* monoclinic zirconium(IV) oxide, C_O-Nb_Zr, in its lowest form at each charge: HSE06 (remark: not checked against measurements) change in formation energy at a hydrostatic volume change of -1.5% (charge +3, Fermi level at the valence band top) 19 meV, change in formation energy at a hydrostatic volume change of +1.5% (charge +3, Fermi level at the valence band top) -68 meV, change in formation energy at -2% biaxial strain in the (001) plane (charge +3, Fermi level at the valence band top) -229 meV, change in formation energy at +2% biaxial strain in the (001) plane (charge +3, Fermi level at the valence band top) -48 meV, change in formation energy at -1% strain under uniaxial stress along [100] (charge +3, Fermi level at the valence band top) -33 meV, change in formation energy at +1% strain under uniaxial stress along [100] (charge +3, Fermi level at the valence band top) 19 meV
* indium zinc oxide (amorphous, 1 In per 3 Zn), Zn atom (bonded to 4 O; 3.27 Å from the defect) at interstitial H (charge +1; as a hydroxyl; nearest metals Zn at 2.2 Å, Zn at 2.3 Å, Zn at 2.5 Å, Zn at 2.7 Å and Zn at 2.7 Å): LAK on r2SCAN geometries (remark: such values missed their lab check; a learned potential made the glass) quadrupole coupling C_Q of ⁶⁷Zn 27.6 MHz
* reaction Hf(cyclo[CCHCHCHCH])Cl* → Hf(cyclo[CCHCHCHCH])* + Cl* on Hf/N-terminated HfN(100): harmonic transition-state theory on RPBE//rev-vdW-DF2 log10 of the forward rate constant in s⁻¹ (200 °C) 0.3, log10 of the forward rate constant in s⁻¹ (300 °C) 2.5, log10 of the forward rate constant in s⁻¹ (400 °C) 4.0, log10 of the backward rate constant in s⁻¹ (300 °C, per site at unit coverages) 8.2
* hydrogenated amorphous carbon (a-C:H) with 36% H (modelled as C96H54), reaction C=C + NH3 → C(NH2)-CH of one molecule with one C=C bond, mean over 3 typical bonds: rev-vdW-DF2 on r2SCAN+rVV10 geometries (remark: the same calculation in r2SCAN+rVV10 missed its lab check on reaction energies; the glass is a bond-switching model) reaction energy (from the free gas and the empty glass, negative if favourable) 1.19 eV
* unmodified palladium (111), ordered monolayer of the amine C18H39N (R-NH2 → RNH2*, R = octadecyl), 5.09 molecules per nm², 1 per cell: optB88-vdW on rev-vdW-DF2 geometries (remark: not checked against measurements; r2SCAN+rVV10's magnetism here may be an artefact; noisy by about 0.05 eV) work function of the uncoated surface 5.60 eV
* amorphous-phase Al2O3 with a clean, unfunctionalized surface, etch step COF2(g) → COF (on 1 Al and 1 O) + F (on 1 Al), with the surface's O-Al parted (COF2 breaking its C-F bond), 1.11 nm² cell: rev-vdW-DF2//r2SCAN+rVV10 (remark: not checked against measurements; one patch of a glass that a learned potential made; the path starts from an adduct; the saddle covers only a later part of the step; the saddle covers only part of the step) reverse barrier 0.08 eV
* Ta2AlC (tantalum aluminum carbide) (space group P63/mmc), Mg diffusing by the vacancy mechanism, on Al's site, paired with a vacancy of Al: RPBE on r2SCAN geometries (remark: the same calculation in r2SCAN missed its lab check) activation energy of diffusion at a fixed vacancy concentration 0.85 eV
* low-density a-InGaZnO4 model with ρ = 4.75 g·cm⁻³, O atom (neighbours Zn at 1.98 Å (which has 4 O), Zn at 1.99 Å (4 O), Zn at 2.02 Å (4 O), In at 2.07 Å (5 O)), defect-free, quenched sample 5, 1 eV broadening, energy scale calibrated to ZnO's measured peak: LAK with a full core hole on r2SCAN geometries (remark: such values missed their lab check; a learned potential made the glass) onset of the O K-edge absorption (where the cross-section reaches 0.25 Mb) 531.98 eV, centroid of the O K-edge absorption (over 528 to 548 eV) 538.45 eV, peak energy of the O K-edge absorption (1st of 2 peaks) 534.0 eV, peak energy of the O K-edge absorption (2nd of 2 peaks) 541.6 eV
* freestanding (10-10)-oriented α-Ga2O3 (corundum structure, R-3c) film 3 cation layers thick, indexed on a 5.0 × 5.0 × 13.4 Å cell, bare: PBEsol on r2SCAN+rVV10 geometries (remark: not checked against measurements; the film left that phase as it relaxed, and what it became depends on the search) excess energy per surface area (mean of both faces, relative to the crystal) 1.238 J/m², energy relative to the bulk β (C2/m) phase 888.5 meV per cation, magnitude of the difference between its faces' vacuum levels 0.60 eV
* o-phase Hf0.5Zr0.5O2(100) on an amorphous SiO2 layer, O atom (bonded to 2 Zr at 2.11 to 2.24 Å and 2 Hf at 2.15 to 2.17 Å; 2.5 Å from the defect's centre; 5.2 Å into the orthorhombic Hf0.5Zr0.5O2 from the interface) at an O vacancy (charge -2; 4.5 Å into the orthorhombic Hf0.5Zr0.5O2 from the interface) in a stack: HSE06 ΔSCF (remark: atoms' shifts narrowly missed their lab check; one small model of the interface; the alloy is an ordered stand-in) core-level O 1s binding-energy shift (relative to the same atom without the defect) -0.26 eV
* Mo(110) (clean), band of the symmetric Si-C stretch of CH3 bonded to Mo and Si (one mode per cell) at the reacting site before the step Cl* + SiMe3* → SiMe3Cl (earlier: SiMe3Cl dissociates at its bond to Cl), 1.1 nm² cell: PBEsol (remark: not checked against measurements) infrared intensity (per cell, field normal to the surface) 2.8 km/mol
* reaction SiH3N(CH3)2* → N(CH3)2* + SiH3* on Ni-terminated δ-Ni2Si(100) (axes b < a < c) precovered with 2.9 PF3 per nm², 1.05 nm² cell: r2SCAN+rVV10//rev-vdW-DF2 (remark: the same calculation in rev-vdW-DF2 missed its lab check on clean surfaces' barriers; the layer rearranges into a higher form than its reference, and a lower one may exist; an adsorbed state may be short-lived; it may split as it lands) activation barrier from the adsorbed reactant 0.75 eV
* antipolar orthorhombic (Pbca) Hf0.5Zr0.5O2 with Se on 6.25% of the anion sites, stress-free, one quasi-random Hf16Zr16O60Se4 cell: r²SCAN (remark: not checked against measurements; the antipolar phase is strongly distorted) shortest edge of the pseudocubic cell 5.134 Å, middle edge of the pseudocubic cell 5.142 Å, longest edge of the pseudocubic cell 5.330 Å
* O-vacancy–2H complex near the interface of a HfO2 overlayer on Ge(001), 0.4 Å into the amorphous HfO2 from interface 1, the upper (001) face of Ge against HfO2: TASK (remark: one site in one model; one charge is only metastable; the passivant doesn't stay bonded at the defect; an unsure charge correction; the same calculation in HSE06 missed its lab check) transition level above valence band of Ge (+3/+2) -0.77 eV
* bilayer of GaSe-type Ga2SSe (Se-Ga-Ga-S from the bottom) on ZrS2 sliding from AbC AbbA to AbC BccB stacking, sites lettered from the bottom, anions in capitals, strained to a common lattice: optB86b-vdW (remark: not checked against measurements; sensitive to the choice of valence shells) interlayer binding energy (in AbC AbbA stacking) 21.06 meV/Å², sliding barrier (out of AbC AbbA stacking) 22.27 meV per unit cell, sliding barrier per area (out of AbC AbbA stacking) 1.910 meV/Å², sliding barrier (out of AbC BccB stacking) 6.16 meV per unit cell, peak interlayer shear stress (out of AbC AbbA stacking) 392 MPa
* elementary step *CH3CCH2 → *CH2CCH2 + *H on tetragonal-phase MoSi2(110) with mixed Mo/Si termination: r2SCAN+rVV10//rev-vdW-DF2 (remark: not checked against measurements) reaction energy (each species adsorbed separately) 0.09 eV
* decomposition of Al(CH3)2(Cp)* into Al(CH3)2* and (Cp)* on Al/Ir-terminated IrAl(110): harmonic transition-state theory on RPBE//rev-vdW-DF2 (remark: an adsorbate's ring lies on the surface, and has nearly left its metal) log10 of the forward rate constant in s⁻¹ (200 °C) 8.7, log10 of the forward rate constant in s⁻¹ (300 °C) 9.5, log10 of the forward rate constant in s⁻¹ (400 °C) 10.2
* interstitial O near the Si4O5N2/Si(001) interface, 2.3 Å into the Si from interface 1, bonded to 2 Si at charge 0: HSE06 (remark: one site in one model; shallow levels aren't counted) stable charge across the gap of Si 0.00 e
* amorphous SnO2, reaction Sn-O + NH3 → Sn-NH2 + H-O of one molecule with one Sn-O bond, lowest found in a search over such bonds: r2SCAN+rVV10 (remark: this method missed its lab check on reaction energies; a learned potential made the glass; the search is unsure in glasses with a metal) reaction energy (from the free gas and the empty glass, negative if favourable) -0.95 eV
* reaction HfCl4(g) + 3/2 Si2H6(g) → HfSi(s) + 2 SiCl2(g) + 9/2 H2(g): rev-vdW-DF2 (remark: this method missed its lab check, putting depositions too far uphill) electronic reaction energy 3.17 eV, reaction free energy with each gas at 1 bar (200 °C) 0.72 eV, reaction free energy with each gas at 1 bar (300 °C) 0.27 eV, reaction free energy with each gas at 1 bar (400 °C) -0.19 eV
* OH-terminated α-cristobalite SiO2(101) with 4.9 single Si-OH groups per nm², band of the Si-O stretch of OH bonded to Hf and Si (one mode per cell) at the reacting site after the step O-HfCl3* + HCOOH → O-HfCl2(O2CH)* + HCl (earlier: HfCl4 binds at O-H and loses Cl as HCl), 1.6 nm² cell: rev-vdW-DF2 (remark: such values missed their lab check in r2SCAN+rVV10; the product may have lower forms) harmonic wavenumber 788 cm-1
* Ta2C (ditantalum carbide) (space group P-3m1), Sb diffusing by the vacancy mechanism, on Ta's site, paired with a vacancy of Ta: optB86b-vdW on r2SCAN geometries (remark: not checked against measurements; activation energies built on it missed their lab check) migration barrier (within the (001) plane) 4.96 eV, upper bound on the migration barrier (in all three dimensions) 6.61 eV, top of the highest hop in which the guest moves (above the lowest guest-vacancy pair) 4.96 eV
* uncovered Co(0001) surface, reaction Co(C5H5)(CO)* → Co(C5H5)* + CO* (further dissociation; following CoCp(CO)2 → Co(C5H5)(CO)* + CO*; the grafted Co is bonded to four Co of the surface), 0.84 nm² cell: rev-vdW-DF2//r2SCAN+rVV10 (remark: not checked against measurements) reaction energy 0.23 eV, reaction energy (to the product, at the best site found) 0.20 eV
* amorphous oxide with a metal composition of In:Ga:Zn = 3:2:1, O atom (of those within 4 Å) whose 1s level changes most at an O vacancy holding one H (charge -1; with two electrons trapped on metals): HSE06 on r2SCAN geometries (remark: such values missed their lab check; a learned potential made the glass; most sites may ionize in a larger cell; some sites include a lasting rearrangement of the glass; most sites are probably less stable than at charge +1) size of the quadrupole coupling C_Q of ¹⁷O (mean over the 4 sites where it's bonded to 3 In) 5.28 MHz, size of the quadrupole coupling C_Q of ¹⁷O (mean over the 3 sites where it's bonded to 3 In and 1 Zn) 3.06 MHz, size of the quadrupole coupling C_Q of ¹⁷O (mean over the 5 sites where it's bonded to 1 In, 1 Ga and 1 Zn) 4.97 MHz